compound	space group	system	method	result
MgRuFeP2	I-4m2	Co substituting for Ru, 1 in 5	r²SCAN	a-axis lattice constant 3.879 Å; unit-cell edge length c 9.023 Å; ⟨d⟩ from the doped site to its 4 NNs 2.185 Å; relative change in mean atomic volume -1.776 %
L12-ordered CoPt3	-	Sn atom occupying a Pt lattice site (SnPt), 1 in 24	GGA-PBEsol	a-axis lattice constant 3.843 Å; ⟨d⟩ from the doped site to its 12 NNs 2.746 Å; relative change in mean atomic volume 0.934 %
CaHf11Al4N4	Cm	-	r²SCAN	a-axis lattice constant 6.643 Å; cell length b 17.99 Å; unit-cell edge length c 5.923 Å
HgZn2Te3	C2	Ag atom occupying a Hg lattice site (AgHg), 1 in 4	r²SCAN	a-axis lattice constant 7.765 Å; cell length b 4.270 Å; unit-cell edge length c 9.957 Å; ⟨d⟩ from the doped site to its 2 NNs 2.720 Å; relative change in mean atomic volume -2.136 %
TiSn3S6Se2	C2	-	r²SCAN	a-axis lattice constant 12.63 Å; cell length b 7.397 Å; unit-cell edge length c 7.397 Å
ScTaAl4	F-43m	-	r²SCAN	a-axis lattice constant 7.350 Å
Ba2SnTe3	P-3m1	-	r²SCAN	a-axis lattice constant 4.843 Å; unit-cell edge length c 11.88 Å
YCu2Zn3	P6/mmm	Cd atom occupying a Cu lattice site (CdCu), 1 in 12	r²SCAN	a-axis lattice constant 5.140 Å; unit-cell edge length c 4.176 Å; ⟨d⟩ from the doped site to its 6 NNs 2.664 Å; relative change in mean atomic volume 1.849 %